DFT results

DFT-PBEsol run on PtCo3SnS2 (R-3m), +1.6% uniaxial strain along [0001], other dimensions held (remark: doubtful) finished: mean density of states in a window of roughly ±0.2 eV centred on E_F = 0.810 states/eV per atom, spin polarisation in the vicinity of the Fermi level = -12.61 %
WC run on monoclinic CPb2Si (Cm, no. 8) (remark: doubtful) finished: mean density of states in a window of roughly ±0.2 eV centred on E_F = 0.333 states/eV per atom
DFT-PBEsol run on orthorhombic CoLuRh (Imma, no. 74), -1.5% biaxial strain in the (001) plane finished: mean density of states in a window of roughly ±0.2 eV centred on E_F = 1.013 states/eV per atom, spin polarisation in the vicinity of the Fermi level = -20.09 %, maximum site-projected spin moment = 0.637 μB, strain energy per atom = 4.911 meV/atom, mean biaxial stress (tension positive) = -3.649 GPa
DFT-PBEsol run on orthorhombic AsGaIn3Sb3 (Amm2, no. 38) (remark: doubtful) finished: mean density of states in a window of roughly ±0.2 eV centred on E_F = 0.078 states/eV per atom
DFT-PBEsol run on La3InC (Pm-3m) finished: mean density of states in a window of roughly ±0.2 eV centred on E_F = 0.747 states/eV per atom, polycrystalline shear modulus in the Voigt-Reuss-Hill approximation = 36.49 GPa, aggregate Young's modulus Y (VRH) = 91.10 GPa, elastic constant C11 = 111.4 GPa, elastic constant C12 = 34.74 GPa, elastic constant C44 = 35.32 GPa
DFT (LDA) run on monoclinic BiSe4V (Cm, no. 8) finished: mean density of states in a window of roughly ±0.2 eV centred on E_F = 0.456 states/eV per atom
DFT-PBE run on orthorhombic N2NbV (Pmma, no. 51), +1.5% biaxial strain in the (010) plane, other dimensions held finished: mean density of states in a window of roughly ±0.2 eV centred on E_F = 0.326 states/eV per atom, strain energy per atom = 9.995 meV/atom, mean biaxial stress (tension positive) = 10.89 GPa
DFT-PBEsol run on PdNi (R-3m), -1% biaxial strain in the (0001) plane finished: mean density of states in a window of roughly ±0.2 eV centred on E_F = 1.573 states/eV per atom, mean Fermi speed = 2.984 10⁵ m/s, spin polarisation in the vicinity of the Fermi level = -75.55 %, maximum site-projected spin moment = 0.839 μB, strain energy per atom = 3.429 meV/atom, mean biaxial stress (tension positive) = -4.123 GPa
DFT-PBE run on tetragonal O5VW (I4mm, no. 107), at 6 GPa finished: mean density of states in a window of roughly ±0.2 eV centred on E_F = 0.311 states/eV per atom
DFT-PBE run on orthorhombic AsCr (Pnma, no. 62), -1.6% biaxial strain in the (100) plane finished: mean density of states in a window of roughly ±0.2 eV centred on E_F = 0.509 states/eV per atom, spin polarisation in the vicinity of the Fermi level = -9.90 %, maximum site-projected spin moment = 2.289 μB; vs measured: unstrained AsCr (MnP type, Pnma): ordered moment 1.7 μB (for Cr, double-helical magnetic order)
PW91 run on monoclinic MoW2Zr (P2/m, no. 10) finished: mean density of states in a window of roughly ±0.2 eV centred on E_F = 0.773 states/eV per atom, mean Fermi speed = 5.022 10⁵ m/s
DFT-PBE run on FeNiB2 (Amm2) finished: mean density of states in a window of roughly ±0.2 eV centred on E_F = 0.334 states/eV per atom, mean Fermi speed = 3.862 10⁵ m/s, spin polarisation in the vicinity of the Fermi level = 13.21 %, maximum site-projected spin moment = 1.379 μB